formula  case  method  remark  thermodynamic charge transition level ε(+4/+2) referenced to the GaN valence band maximum [eV]
an O vacancy with added 2 H near the interface of Al2O3 on GaN(0001)  4.8 Å into the amorphous Al2O3 from interface 1, the Ga face, (0001), of GaN against Al2O3  HISS  one site in one model; the passivant doesn't stay bonded at the defect; a nearby site is lower; a lower state of another sort isn't counted; the same calculation in HSE06 missed its lab check  1.04